DFT results

At the r2SCAN meta-GGA level, a neutral vacancy on the silver sublattice (V_{Ag}) in Y4Ag [I4/mmm, No. 139] (supercell of 25 atoms) shows a mean radial displacement of the defect's first coordination shell (positive outward) of -0.028 Å and a greatest distance moved by any host atom of 0.048 Å.